Computed values

BaZn (Pm-3m, #221), at the lattice parameters of BaCd by PBEsol => λ 0.573, electronic mean free path ℓ at 300 K 4.840 nm
bcc V by r2SCAN (remark: doubtful) => λ 2.119, electronic mean free path ℓ at 300 K 1.260 nm [measured: electron–phonon coupling constant 0.6 (bcc)]